First-principles data

Within r²SCAN + spin-orbit coupling, holes in LuBiO₄ (No. 13) (remark: The undoped crystal's own electrons and holes change the coefficient by 10 μV/K or more up to 10¹⁹ per cm³ at 900 K, and the second set's often at heavier doping and lower temperature too. Those values, of which some even have their sign reversed, hang on the gap, and on giving electrons and holes the same relaxation time. r2SCAN usually makes a gap too narrow. HSE06 gives these bands a gap of 2.06 eV) is found to have a S (300 K, doping 1e+18 cm⁻³) of 705 μV K⁻¹, a S (300 K, doping 1e+19 cm⁻³) of 507 μV K⁻¹, a S (300 K, doping 1e+20 cm⁻³) of 312 μV K⁻¹ and a S (300 K, doping 1e+21 cm⁻³) of 136 μV K⁻¹.
BaZrN2 (P4/nmm) was studied in DFT-HSE06, where its clamped-ion dielectric permittivity ε(∞) equals 6.20, its refractive index equals 2.49, its birefringence equals 0.062, its normal-incidence reflectivity from ε_∞ equals 0.182 and its electronic polarizability α_e equals 11.1 Å³ per formula unit.
VFeRuAl (No. 216) was studied in r²SCAN + spin-orbit coupling (remark: The undoped crystal's own electrons and holes change the coefficient by 10 μV/K or more up to 10²⁰ per cm³ at 300 K, up to 10²¹ at 600 K and up to 10²¹ at 900 K, and the second set's often at heavier doping and lower temperature too. Those values, of which some even have their sign reversed, hang on the overlap, and on giving electrons and holes the same relaxation time. HSE06 gives these bands a gap of 0.71 eV), where its undoped electrical conductivity over relaxation time at 300 K equals 17 ×10¹⁸ per Ω m s, its undoped electrical conductivity over relaxation time at 600 K equals 21 ×10¹⁸ per Ω m s and its undoped electrical conductivity over relaxation time at 900 K equals 27 ×10¹⁸ per Ω m s.
BaAgCrSe₃ (No. 11) (temperature: 300 K) was studied in DFT-r2SCAN, where its frequency at which the normalised accumulated lattice thermal conductivity for 100 nm crystallites reaches 50% equals 33 1/cm and its frequency at which the normalised accumulated lattice thermal conductivity for 100 nm crystallites reaches 90% equals 141 1/cm.
Within r²SCAN+U and PBEsol+U, Sr₂NiRhO₆ (No. 87) is found to have a ν of the strongest IR band of 602 1/cm, an intensity of the strongest infrared line of 4035 km/mol, a sum of IR intensities of 10937 km/mol and a max. polar LO freq. of 656 1/cm.
Sr2VO(PO4)2 (Cc) was studied in r²SCAN+U, where its spontaneous polarization P_s equals 17.0 μC cm⁻² and its switching energy barrier ΔE (upper limit) equals 5.8 meV per atom.
Within DFT-r2SCAN, AgGa(SeO₄)₂ (No. 12) is found to have a highest phonon frequency ω_max of 965 1/cm, a highest Γ-point LO phonon wavenumber of 965 1/cm, a mean phonon frequency of 382 1/cm, a first-moment Debye temperature of 733 K, a max. phononic bandgap width of 213 1/cm and a phonon zero-point energy E_ZP of 71.1 meV per atom.
Within r²SCAN+rVV10, Mg3MnSe4 (Pmn21) is found to have a c_v at 298 K of 0.416 kJ/(kg K).